Computed values

formula & system & functional & remark & result \\
\hline
(101) surface of α-cristobalite SiO$_{2}$ with 4.9 Q³ silanols/nm² & band of the Si-O stretch of O bonded to Hf and Si (mixed with the Hf-O stretch of O bonded to Hf and Si; one mode per cell) at the reacting site before the step O-Hf(NEtMe)(OH)2* + H2O → O-Hf(OH)3* + HNEtMe (earlier: Hf(NEtMe)4 binds at O-H and loses NEtMe as HNEtMe, then H2O replaces the grafted group's NEtMe with OH, releasing HNEtMe (twice)), 1.6 nm² supercell & GGA-PBEsol & not checked against measurements; rough, from few k-points & absolute IR intensity A per cell (E ∥ surface, both directions summed) 110 km/mol \\
β-phase Si$_{3}$N$_{4}$ (0001) surface with areal densities of 6.0 NH$_{2}$/nm² and 6.0 NH/nm² & band of the symmetric C-H stretch of CH2 bonded to two C (one mode per cell) at the reacting site after the step N-H* + Ru(EtCp)(dmpd) → N-Ru(EtCp)* + Hdmpd (dmpd = 2,4-dimethylpentadienyl), 1.5 nm² supercell & rev-vdW-DF2 & not checked against measurements; the product may have lower forms & integrated IR absorption intensity per cell, polarised along the surface normal 19 km/mol \\